Computed values

Task: estimate the rVV10 result for WTiCAs in No. 187.
Answer: D(E) averaged from about 0.2 eV below to about 0.2 eV above E_F 0.441 states/eV per atom

Task: estimate the HSE06 hybrid DFT result for intermetallic PdMgSn in No. 216.
Answer: D(E) averaged from about 0.2 eV below to about 0.2 eV above E_F 0.369 states/eV per atom, average Fermi velocity 11.60 10⁵ m/s, G_VRH 28.43 GPa, isotropic Young's modulus in the Voigt–Reuss–Hill (VRH) scheme 76.65 GPa, C11 122.2 GPa and C12 64.80 GPa

Q: What does rSCAN give for AlBN₂ in No. 156?
A: The calculated minimum direct energy gap is 5.687 eV.

Q: What does GGA-PBEsol give for yttrium cobalt zinc carbide (Y₂CoZnC) in No. 123?
A: The D(E) averaged from about 0.2 eV below to about 0.2 eV above E_F is 0.609 states/eV per atom, the G_VRH is 58.71 GPa, the isotropic Young's modulus in the Voigt–Reuss–Hill (VRH) scheme is 150.0 GPa, the C11 is 220.6 GPa, the C12 is 34.37 GPa and the C13 is 48.67 GPa.